Simulation summary

Ti3PtSi4 (Pm), -4.5% strain applied along the [001] axis; r²SCAN; d_max from Ti to its first coordination shell: 2.722 Å; average Poisson strain: 1.513 %
GaAlO3 (R3c); MACE-MPA-0 (machine-learned potential); V/N: 9 Å^3/atom
GaB5N3P3 (P-6m2); rev-vdW-DF2; lattice constant a: 3.033 Å; c lattice constant: 19.93 Å; D_calc: 2.705 g cm⁻³; mean nearest-neighbour distance: 1.752 Å
CaPbTi2O6 (Pmm2); LAK (remark: doubtful: it includes the strain energy of another functional's geometry); E_form: -3.1 eV/atom
NiIn4 (Ccce), +1% biaxial strain in the (001) plane; SevenNet-l3i5 (machine-learned potential); V/N: 23 Å^3/atom
CaPbC2O6 (R-3); MACE-MPA-0 (machine-learned potential); V/N: 14 Å^3/atom
A15 Mo3Os (Pm-3n), +2.4% equibiaxial strain in (001); r²SCAN; lowest zone-centre optic mode frequency (negative when imaginary): 78.41 cm⁻¹
MoSn3S8 (R-3m); HSEsol; calculated electronic band gap: 0.0 eV
MnNbO3 (R3c); PBE+U; net magnetic moment μ: 0.8 μB per atom
Nb2MnCoSb2 (R3m), -3% strain applied along the [11-20] axis; GGA-PBE; lattice constant a: 4.240 Å; c lattice constant: 20.79 Å; D_calc: 8.536 g cm⁻³; mean nearest-neighbour distance: 2.543 Å; shortest Nb nearest-neighbour distance: 2.520 Å; d_max from Nb to its first coordination shell: 2.994 Å
vanadyl molybdate, sheet; r²SCAN; ionization potential: 6.1 eV
TiIrO4 (Pmmm), +1% strain applied along the [010] axis; MACE-MPA-0 (machine-learned potential); strain energy Es: 1.079 meV/atom; tension-positive uniaxial stress: 3.101 GPa
Rb2FBr (P4/mbm), +1% strain applied along the [100] axis; GGA-PBE; c lattice constant: 3.934 Å; D_calc: 3.437 g cm⁻³; mean nearest-neighbour distance: 2.966 Å; shortest F nearest-neighbour distance: 2.753 Å; d_max from F to its first coordination shell: 2.753 Å; average Poisson strain: -0.130 %
Co4GeSi3 (R3), shear strain of +1.2% between the [0001] and [11-20] directions; PET-OMat-S (machine-learned potential); strain energy Es: 0.474 meV/atom; shear component of the stress tensor: 1.155 GPa
TiNbRuAl (F-43m), at a pressure of 5 GPa; GGA-PBE; lattice constant a: 6.276 Å; D_calc: 7.223 g cm⁻³; mean nearest-neighbour distance: 2.718 Å; shortest Ti nearest-neighbour distance: 2.718 Å; d_max from Ti to its first coordination shell: 2.718 Å; volumetric change: -2.766 %
yttrium orthocobaltite (P4mm), at a pressure of 6 GPa; GGA-PBEsol (remark: doubtful); mean density of states in a window of roughly ±0.2 eV centred on EF: 0.450 states/eV per atom